{"formula": "scandium nickel tantalum oxide ScNi₂TaO₆", "sg": "R3, no. 146", "xc": "PET-OMat-S (machine-learned potential)", "remark": "without LO-TO splitting", "highest zone-center phonon [cm-1]": 754}
{"formula": "MgNiO₃Pt₃S₅", "sg": "Cm, no. 8", "xc": "PET-OMat-S (machine-learned potential)", "remark": "without LO-TO splitting", "highest zone-center phonon [cm-1]": 530}